DFT results

SCAN gives 1T-titanium diselenide a DOS within ~0.2 eV of EF of 0.241 states/eV per atom and a mean Fermi velocity ⟨vF⟩ of 3.949 10⁵ m/s.

PBEsol gives a B2 PdIn(110) slab (thickness t = 6.9 Å) a mean nearest-neighbour (NN) spacing of 2.760 angstrom, a distance between the top and bottom atomic planes of the slab of 4.859 angstrom and a shortest interatomic distance of 2.698 angstrom.

PBE gives a GeSiO4(100) slab (Cmmm, No. 65) (thickness t = 12.3 Å) an electron affinity χ of 5.40 eV.

HSE03 predicts that In3Ga3B2N8 (Cm, No. 8) has a theoretical bandgap energy of 1.05 eV.